* MoSbO4 (space group I4_1md), share: 20: HSE06 with 20% exact exchange band gap by HSE06 with 20% exact exchange 0.00 eV